Simulation summary

crystal; system; theory; remark; calculated band gap (counting any defect levels) [eV]
Mg and Hf co-doped wurtzite Al₀.₇₅Sc₀.₂₅N (4.17% and 4.17% of cation sites, respectively); stress-free, one quasi-random Al32Sc12Hf2Mg2N48 cell; r2SCAN+rVV10; the same calculation in HSE06 missed its lab check; 3.51
La-substituted GaN in the layered hexagonal phase, kept flat, with La at 16.7% cation-site occupancy; clamped to the wurtzite phase's (0001) plane at +3% biaxial strain, one quasi-random Ga40La8N48 cell; PBEsol; the same calculation in HSE06 missed its lab check; 1.09